Computed values

Q: What does PBEsol give for H at the Σ5 (210)[001] symmetric tilt grain boundary in fcc Au (one solute atom per 0.76 nm²) (remark: the same calculation in r2SCAN missed its lab check)?
A: The segregation energy from an interstitial site in bulk Au (negative if bound) (most stable site) is -0.38 eV.